Simulation summary

| compound | symmetry | method | lattice parameter along the a axis [angstrom] | crystallographic density Dx [g/cc] | mean nearest-neighbour distance [angstrom] | measured |
|---|---|---|---|---|---|---|
| γ-silicon nitride | No. 227 | r²SCAN | 7.731 | 4.033 | 1.803 | a = 7.8 Å (γ, powder, X-ray diffraction), density 4.03 g/cm³ (γ, spinel) |